DFT-HSE06 predicts that Ta2O5 (C2/m) (+4.5% shear strain between [001] and [010]) has a calculated E_g of 4.70 eV. In the lab, unstrained Ta2O5 (phase not stated) shows a band gap of 3.9 eV.

DFT-r2SCAN predicts that Sc3Ir2Hg3 (P-62m) (on the lattice of Sc3Ir2Ag3) has an incompressibility of 144 GPa.

optPBE-vdW gives monoclinic Ta-Au-Ag compound TaAu6Ag (C2/m, #12) a heat of formation of -0.02 eV per atom.

PET-OMat-S (machine-learned potential) gives tetragonal K2SnBrI3 (I4mm, #107) a lowest zone-centre optic mode frequency (negative when imaginary) of -43.68 1/cm.

SevenNet-l3i5 (machine-learned potential) predicts that CrZn (P4/mmm) (remark: not the ground state) has a heat of formation of 0.16 eV per atom.

HSEsol predicts that trigonal potassium zinc cobalt hydride KZnCoH6 (P312, #149) has a cell volume per atom of 10.5 Å3/atom.

DFT-PBEsol gives SrFeAlSe4 (P4/nbm) (at 3 GPa) a total magnetic moment per atom of 0.65 μB per atom.

DFT-PBEsol predicts that orthorhombic calcium platinum arsenide CaPtAs2 (Cmcm, #63) has a heat of formation of -0.77 eV per atom.